Simulation summary

Calculations on NbW2Mo3C6 (P3m1) (+1.5% uniaxial strain along [11-20]) with revTPSS yield a density of electronic states g(E) within roughly 0.4 eV on either side of the Fermi level of 0.287 states/eV per atom.

With MACE-MPA-0 (machine-learned potential), we obtain for half-Heusler TaFeSb a V/N of 17.2 Å^3/atom.

With DFT (LDA), we obtain for MnTi2SnO6 (R3) (remark: doubtful: it includes the strain energy of another functional's geometry) an enthalpy of formation of -2.55 eV per atom.

With SevenNet-l3i5 (machine-learned potential), we obtain for Ge2SiN4 (P21/m) (+1.5% biaxial strain in the (001) plane) a V/N of 12.2 Å^3/atom.

With PET-OMAD-S (machine-learned potential), we obtain for BaPbTi2O6 (P4/mmm) a lowest Γ-point phonon frequency excluding acoustic modes (imaginary reported as negative) of -163.4 1/cm.

Calculations on InBP2 (R3m) (pressure: 1.5 GPa) with DFT-PBEsol yield a V/N of 17.5 Å^3/atom.

With DFT (LDA), we obtain for WTa2 (P-3m1) a lowest Γ-point phonon frequency excluding acoustic modes (imaginary reported as negative) of 125.8 1/cm.

With rVV10, we obtain for Sr2RuSnO6 (P4/mmm) (remark: doubtful: it includes the strain energy of another functional's geometry) an enthalpy of formation of -2.15 eV per atom.

With PBE+D3(BJ), we obtain for VSn4S9Se (P3m1) a V/N of 21.7 Å^3/atom.

Calculations on ScTaO4 (P-4m2) with r²SCAN+D3(BJ) (remark: doubtful) yield an average electron effective mass of 0.72 m0.

Calculations on Mo9CoB6 (I4/m) with DFT-PBE yield a max. atomic spin moment ms of 0.000 Bohr magnetons.

Calculations on InF3 (Pm-3m) (on the lattice of ScF3) with PET-MAD-S 1.6 (machine-learned potential) yield a lowest Γ-point phonon frequency excluding acoustic modes (imaginary reported as negative) of 75.71 1/cm.

Calculations on MoAg (Cmmm) with DFT-PBE yield an enthalpy of formation of 0.51 eV per atom.

Calculations on Na4SnS4 (P-421c) (-1% uniaxial strain along [110]) with DFT-PBE yield an average electron effective mass of 0.32 m0.

With DFT (LDA), we obtain for a sheet of CdSn3O4 (-2% uniaxial strain in its plane, at right angles to a shortest lattice vector) (remark: doubtful) an electron affinity χ of 2.64 eV.

With DFT-PBEsol, we obtain for rock-salt ScS (Fm-3m) (biaxially strained by -0.75% in the (110) plane) (remark: without LO-TO splitting) a highest optical phonon frequency at Γ of 341 1/cm.